Computed values

| Compound | Space group | Case | Theory | Result |
|---|---|---|---|---|
| As4Te3S3 | Cm, No. 8 | (001) biaxial strain, ε = -1.2% | HSE06+D3 | unit-cell parameter a 13.71 Å; unit cell dimension b 3.725 Å; c-axis length 9.808 Å; D_calc 5.180 g/cm3; mean nearest-neighbour distance 2.438 Å; shortest Te–neighbor distance in the first coordination shell 2.656 Å |
| HfZrMo4O16 | C2, No. 5 | (001) biaxial strain, ε = -1% | r²SCAN | unit-cell parameter a 11.39 Å; unit cell dimension b 7.778 Å; c-axis length 7.456 Å; D_calc 5.372 g/cm3; mean nearest-neighbour distance 1.828 Å; shortest Hf–neighbor distance in the first coordination shell 2.089 Å |